Task: estimate the DFT (r2SCAN) result for AlInPSb in Cm (remark: doubtful).
Answer: conduction-band effective mass 0.15 m_e

Task: estimate the AM05 result for Mg3Cd3HfO8 in C2/m.
Answer: conduction-band effective mass 0.24 m_e

Q: What does MS-B86bl give for Al₂Ga₂S₅Se in C2?
A: The conduction-band effective mass is 0.45 m_e.

Q: What does DFT (r2SCAN) give for BePbCd₂S₄ in I4̄2m?
A: The conduction-band effective mass is 0.51 m_e.

Task: estimate the DFT (r2SCAN) result for CaBi₂TiO₆ in R3 (remark: doubtful).
Answer: conduction-band effective mass 1.70 m_e

Task: estimate the sX-LDA result for B₃PAsSb in P3m1.
Answer: conduction-band effective mass 0.29 m_e

Q: What does SOGGA11 give for Sr₄PbS₅ in I4/mmm?
A: The conduction-band effective mass is 0.23 m_e.

Task: estimate the DFT (LDA) result for Mg₄SnZnO₆ in P3̄m1.
Answer: conduction-band effective mass 0.75 m_e

Q: What does DFT (PBEsol) give for Rb₂PdF₃Cl in Amm2 (remark: doubtful)?
A: The conduction-band effective mass is 2.03 m_e.

Task: estimate the DFT (r2SCAN) result for ordered AlP₀.₈Sb₀.₂ in I4̄ (remark: doubtful).
Answer: conduction-band effective mass 0.32 m_e

Q: What does DFT (r2SCAN) give for YHfSbO₆ in P312?
A: The conduction-band effective mass is 0.48 m_e.

Q: What does r2SCAN+D3(BJ) give for Ga₂PbBr₆ in R3?
A: The conduction-band effective mass is 0.52 m_e.